First-principles data

AlGaIn2O6 (space group #187), -1.5% isotropic strain within the (0001) plane by PBE → electron effective mass m* 0.23 m₀
BiGeSbTe4, ultrathin sheet, -0.5% in-plane biaxial strain by SevenNet-l3i5 (machine-learned potential) → strain energy per atom 0.295 meV atom⁻¹, average in-plane stress (tensile positive) -0.413 N/m